DFT results

Compound  System  Method  Remark  Result
gas-phase reaction AlH2(SMe) → AlH + MeSH  -  ωB97M(2)//PBE0-D3(BJ)  not checked against measurements  ΔH(298 K) of reaction 219.3 kJ mol⁻¹
the gas-phase abstraction Pt(CH3)3Cp + OH → Pt(CH2)(CH3)2Cp + H2O  -  r2SCAN-D4//ωB97X-D3(BJ)  the same calculation in ωB97M-V missed its lab check on transition metals' reaction enthalpies  molar reaction enthalpy ΔrH at T = 298 K -83.0 kJ mol⁻¹
the gas-phase reaction Rh(acac)(cod) → Rh(cyclo[CH2CH2CHCHCH2CHCHCH])(acac) + H  acac: acetylacetonate, cod: 1,5-cyclooctadiene  ωB97M(2)//PBE0-D3(BJ)  not checked against measurements  enthalpy change for the reaction at 298 K 373.0 kJ mol⁻¹
gas-phase reaction HfEt(OMe)3 → HfH(OMe)3 + C2H4  -  ωB97M-V//PBE0-D3(BJ)  not checked against measurements  ΔH(298 K) of reaction 114.4 kJ mol⁻¹; ΔG_rxn at 298 K and 1 bar 72 kJ mol⁻¹; ΔG_rxn at 500 K and 1 bar 42 kJ mol⁻¹; ΔG_rxn at 700 K and 1 bar 11 kJ mol⁻¹
the gas-phase reaction Zn(iPr-amd)(C2H5) → Zn(C2H5) + iPr-amd  iPr-amd: N,N'-diisopropylacetamidinate  ωB97M-V//PBE0-D3(BJ)  not checked against measurements  enthalpy change for the reaction at 298 K 359.9 kJ mol⁻¹
gas-phase abstraction reaction of NbBr5 with SiCl3 to give NbBr4 and SiBrCl3  -  PBE0-D3(BJ)//ωB97X-D3(BJ)  the same calculation in ωB97M-V missed its lab check on transition metals' reaction enthalpies  molar reaction enthalpy ΔrH at T = 298 K -165.6 kJ mol⁻¹
gas-phase reaction WOI4 → WOI3 + I  -  ωB97M(2)//PBE0-D3(BJ)  not checked against measurements  enthalpy change for the reaction at 298 K 123.0 kJ mol⁻¹
gas-phase reaction ZnCl2 → ZnCl + Cl  -  rev-vdW-DF2//PBE0-D3(BJ)  -  enthalpy change for the reaction at 298 K 412.9 kJ mol⁻¹
gas-phase reaction In(tBu)Cl2 → InHCl2 + Me2C=CH2  -  CCSD(T)//PBE0-D3(BJ)  not checked against measurements  ΔH(298 K) of reaction 92.5 kJ mol⁻¹
the gas-phase reaction SiH3N(CH3)2 → SiHN(CH3)2 + H2  -  ωB97M(2)//PBE0-D3(BJ)  not checked against measurements  enthalpy change for the reaction at 298 K 147.0 kJ mol⁻¹
the gas-phase reaction SiCl3CH2CHCH2 → CH2CHCH2Cl + SiCl2  -  PBE0-D3(BJ)  not checked against measurements  enthalpy change for the reaction at 298 K 314.4 kJ mol⁻¹; ΔrS at 298 K, 1 bar 176 J/(mol K)
the gas-phase abstraction Al(CH3)3 + H → Al(CH2)(CH3)2 + H2  -  PW6B95-D3(BJ)//ωB97X-D3(BJ)  -  molar reaction enthalpy ΔrH at T = 298 K -22.0 kJ mol⁻¹
gas-phase reaction MoOCl4 + SiH3OH → MoO(OSiH3)Cl3 + HCl  second reactant: a molecular model of a lone silanol, in its smallest model; surface modeled: silica  PW6B95-D3(BJ)//ωB97X-D3(BJ)  not checked against measurements  molar reaction enthalpy ΔrH at T = 298 K -18.9 kJ mol⁻¹
gas-phase reaction Al(CH2CHCH2)(N(CH3)2)2 → AlH(CH2CHCH2)(N(CH3)2) + CH3NCH2  -  rev-vdW-DF2//PBE0-D3(BJ)  not checked against measurements  enthalpy change for the reaction at 298 K 153.5 kJ mol⁻¹
gas-phase protolysis Rh(CH2CHCHCH2)Cp + HCOOH → Rh(CH2CHCHCH2)(HCOO) + CpH  -  PW6B95-D3(BJ)//ωB97X-D3(BJ)  the same calculation in ωB97M-V missed its lab check on transition metals' reaction enthalpies  molar reaction enthalpy ΔrH at T = 298 K 101.7 kJ mol⁻¹
gas-phase reaction Al(N(CH3)2)2(CH3) → AlH(N(CH3)2)(CH3) + CH3NCH2  -  optB88-vdW//PBE0-D3(BJ)  the same calculation in ωB97M-V missed its lab check  enthalpy change for the reaction at 298 K 154.9 kJ mol⁻¹